Calculations on H₃PO₄ + Si(OH)(SiH₃)₃ → Si(OH)(SiH₃)₂(OP(O)(OH)₂) + SiH₄ in water (undissociated solutes at 1 mol L⁻¹ in pure water, no explicit solvent molecules) with DLPNO-CCSD(T)/CBS//B3LYP-D4 plus ωB97M-V/SMD solvation (remark: checked against only a few measurements) yield a Gibbs free energy change for the reaction at 25 °C of -91.7 kJ mol⁻¹.
With LC-ωPBE-D3(BJ)/SMD//B3LYP-D4, we obtain for the aqueous-phase reaction between H₃PO₄ and SiH₃(OSiH₃) forming P(O)(OH)₂(OSiH₃) and SiH₃(OH) (undissociated solutes at 1 mol L⁻¹ in pure water, no explicit solvent molecules) (remark: checked against only a few measurements) a Gibbs free energy change for the reaction at 25 °C of 8.0 kJ mol⁻¹.
Calculations on the aqueous-phase reaction between HF and Si(OH)₃(OSiH₃) forming H₂O and SiF(OH)₂(OSiH₃) (undissociated solutes at 1 mol L⁻¹ in pure water, no explicit solvent molecules) with DLPNO-CCSD(T)/CBS//B3LYP-D4 plus ωB97M-V/SMD solvation (remark: checked against only a few measurements; the continuum hydrates HF too weakly) yield a Gibbs free energy change for the reaction at 25 °C of -34.0 kJ mol⁻¹.
With ωB97M-V/SMD//B3LYP-D4, we obtain for the aqueous reaction H14F2Si10 (SMILES F[Si]1(F)[SiH]2[SiH2][SiH]3[SiH2][SiH]([SiH2]2)[SiH2][SiH]1[SiH2]3) + H2O2 → H14F2OSi10 (SMILES F[Si]1(F)O[SiH]2[SiH2][SiH]3[SiH2][SiH]([SiH2]2)[SiH2][SiH]1[SiH2]3) + H2O (undissociated molecules at 1 mol/L in pure water, no explicit solvent) (remark: checked against only a few measurements) a Gibbs free energy change for the reaction at 25 °C of -519.0 kJ mol⁻¹ and an electronic reaction energy of -535.6 kJ mol⁻¹.
Calculations on the aqueous reaction H3PO4 + As(OH)2(OAs(OH)2) → P(O)(OH)2(OAs(OH)2) + As(OH)3 (undissociated molecules at 1 mol/L in pure water, no explicit solvent) with ωB97M-V/SMD//B3LYP-D4 (remark: checked against only a few measurements) yield a Gibbs free energy change for the reaction at 25 °C of -15.0 kJ mol⁻¹ and an electronic reaction energy of -11.2 kJ mol⁻¹.
Calculations on the aqueous-phase reaction between Br₂ and InCl₂(NH₂)(H₂O) forming NH₂Br and InBrCl₂(H₂O) (undissociated solutes at 1 mol L⁻¹ in pure water, no explicit solvent molecules) with PBE0-D3(BJ)/SMD//B3LYP-D4 (remark: checked against only a few measurements) yield a Gibbs free energy change for the reaction at 25 °C of -5.6 kJ mol⁻¹.
With LC-ωPBE-D3(BJ)/SMD//B3LYP-D4, we obtain for the aqueous reaction CH3C(O)OOH + GeH2(GeH3)2 → CH3COOH + GeH(OH)(GeH3)2 (undissociated molecules at 1 mol/L in pure water, no explicit solvent) (remark: checked against only a few measurements) a Gibbs free energy change for the reaction at 25 °C of -355.8 kJ mol⁻¹.
Calculations on the reaction HF + Sn(OH)₃(OSn(OH)₃) → SnF(OH)₃ + Sn(OH)₄ in aqueous solution (undissociated solutes at 1 mol L⁻¹ in pure water, no explicit solvent molecules) with ωB97M-V/C-PCM//B3LYP-D4 (remark: checked against only a few measurements) yield a Gibbs free energy change for the reaction at 25 °C of -29.8 kJ mol⁻¹.
Calculations on the aqueous reaction NH2OH + Ti(OH)3(OTi(OH)3) → Ti(OH)3(ONH2) + Ti(OH)4 (undissociated molecules at 1 mol/L in pure water, no explicit solvent) with LC-ωPBE-D3(BJ)/SMD//B3LYP-D4 (remark: checked against only a few measurements) yield a Gibbs free energy change for the reaction at 25 °C of -16.1 kJ mol⁻¹.
Calculations on the aqueous-phase reaction between Cl₂ and Ge(OH)₂(GeH₃)₂ forming GeH₃Cl and GeCl(OH)₂(GeH₃) (undissociated solutes at 1 mol L⁻¹ in pure water, no explicit solvent molecules) with r2SCAN-D4/SMD//B3LYP-D4 (remark: checked against only a few measurements) yield a Gibbs free energy change for the reaction at 25 °C of -322.3 kJ mol⁻¹.
Calculations on the aqueous-phase reaction between H₂O₂ and Si(OH)₃(SiH₃) forming H₂O and Si(OH)₃(OSiH₃) (undissociated solutes at 1 mol L⁻¹ in pure water, no explicit solvent molecules) with ωB97M-V/C-PCM//B3LYP-D4 (remark: checked against only a few measurements) yield a Gibbs free energy change for the reaction at 25 °C of -549.1 kJ mol⁻¹.
Calculations on the aqueous reaction HBr + Ti(OH)3(OTi(OH)3) → TiBr(OH)3 + Ti(OH)4 (undissociated molecules at 1 mol/L in pure water, no explicit solvent) with ωB97M-V/SMD//B3LYP-D4 (remark: checked against only a few measurements) yield a Gibbs free energy change for the reaction at 25 °C of -25.1 kJ mol⁻¹ and an electronic reaction energy of -16.0 kJ mol⁻¹.
Calculations on the aqueous-phase reaction between SiHF₂(GeH₃) and H₂O forming SiHF₂(OH) and GeH₄ (undissociated solutes at 1 mol L⁻¹ in pure water, no explicit solvent molecules) with r2SCAN-D4/SMD//B3LYP-D4 (remark: checked against only a few measurements) yield a Gibbs free energy change for the reaction at 25 °C of -115.8 kJ mol⁻¹.
With LC-ωPBE-D3(BJ)/SMD//B3LYP-D4, we obtain for the aqueous-phase reaction between H₂O and SiCl(OH)₂(NHSiH₃) forming SiH₃(NH₂) and SiCl(OH)₃ (undissociated solutes at 1 mol L⁻¹ in pure water, no explicit solvent molecules) (remark: checked against only a few measurements) a Gibbs free energy change for the reaction at 25 °C of -29.9 kJ mol⁻¹.
With PBE0-D3(BJ)/SMD//B3LYP-D4, we obtain for the aqueous-phase reaction between CH₃C(O)OOH and GeH₂(SiH₃)₂ forming CH₃COOH and GeH₂(SiH₃)(OSiH₃) (undissociated solutes at 1 mol L⁻¹ in pure water, no explicit solvent molecules) (remark: checked against only a few measurements) a Gibbs free energy change for the reaction at 25 °C of -398.1 kJ mol⁻¹.
With PBE0-D3(BJ)/SMD//B3LYP-D4, we obtain for the aqueous-phase reaction between HBr and Al(OH)₂(SbH₂)(H₂O) forming AlBr(OH)₂(H₂O) and SbH₃ (undissociated solutes at 1 mol L⁻¹ in pure water, no explicit solvent molecules) (remark: checked against only a few measurements) a Gibbs free energy change for the reaction at 25 °C of -114.2 kJ mol⁻¹.
With LC-ωPBE-D3(BJ)/SMD//B3LYP-D4, we obtain for the aqueous reaction HF + SiHF2(SiH3) → SiF3(SiH3) + H2 (undissociated molecules at 1 mol/L in pure water, no explicit solvent) (remark: checked against only a few measurements; the continuum hydrates HF too weakly) a Gibbs free energy change for the reaction at 25 °C of -115.4 kJ mol⁻¹.
Calculations on the aqueous reaction H2O + H14Si9 (SMILES [SiH2]1[SiH]2[SiH2][SiH]3[SiH2][SiH]1[SiH2][SiH]3[SiH2]2) → H16OSi9 (SMILES O[SiH]1[SiH2][SiH]2[SiH2][SiH2][SiH2][SiH]([SiH2]1)[SiH2]2) (undissociated solutes at 1 mol L⁻¹ in pure water, no explicit solvent molecules) with LC-ωPBE-D3(BJ)/SMD//B3LYP-D4 (remark: checked against only a few measurements) yield a Gibbs free energy change for the reaction at 25 °C of -30.2 kJ mol⁻¹.
Calculations on the aqueous-phase reaction between HF and SiH₂F(SiH₃) forming SiH₂F₂ and SiH₄ (undissociated solutes at 1 mol L⁻¹ in pure water, no explicit solvent molecules) with ωB97M-V/SMD//B3LYP-D4 (remark: checked against only a few measurements; the continuum hydrates HF too weakly) yield a Gibbs free energy change for the reaction at 25 °C of -147.7 kJ mol⁻¹ and an electronic reaction energy of -142.9 kJ mol⁻¹.
Calculations on the aqueous reaction HF + Sb(OH)2(OSb(OH)2) → SbF(OH)2 + Sb(OH)3 (undissociated molecules at 1 mol/L in pure water, no explicit solvent) with r2SCAN-D4/SMD//B3LYP-D4 (remark: checked against only a few measurements; the continuum hydrates HF too weakly) yield a Gibbs free energy change for the reaction at 25 °C of -45.4 kJ mol⁻¹.
With LC-ωPBE-D3(BJ)/SMD//B3LYP-D4, we obtain for the aqueous-phase reaction between HF and Si(OH)₂(OSiH₃)₂ forming H₂O and SiF(OH)(OSiH₃)₂ (undissociated solutes at 1 mol L⁻¹ in pure water, no explicit solvent molecules) (remark: checked against only a few measurements; the continuum hydrates HF too weakly) a Gibbs free energy change for the reaction at 25 °C of -29.9 kJ mol⁻¹.
Calculations on the aqueous reaction H2O2 + Si(OH)(SiH3)3 → H2O + Si(OH)(SiH3)2(OSiH3) (undissociated molecules at 1 mol/L in pure water, no explicit solvent) with ωB97M-V/SMD//B3LYP-D4 (remark: checked against only a few measurements) yield a Gibbs free energy change for the reaction at 25 °C of -517.2 kJ mol⁻¹ and an electronic reaction energy of -532.8 kJ mol⁻¹.
Calculations on the aqueous reaction H2O2 + GeCl3(OGeH3) → GeCl3(OOH) + GeH3(OH) (undissociated molecules at 1 mol/L in pure water, no explicit solvent) with LC-ωPBE-D3(BJ)/SMD//B3LYP-D4 (remark: checked against only a few measurements) yield a Gibbs free energy change for the reaction at 25 °C of 35.3 kJ mol⁻¹.
With PBE0-D3(BJ)/SMD//B3LYP-D4, we obtain for the aqueous reaction H2O + Si(OH)(SiH3)2(SnH3) → Si(OH)2(SiH3)(SnH3) + SiH4 (undissociated molecules at 1 mol/L in pure water, no explicit solvent) (remark: checked against only a few measurements) a Gibbs free energy change for the reaction at 25 °C of -75.1 kJ mol⁻¹.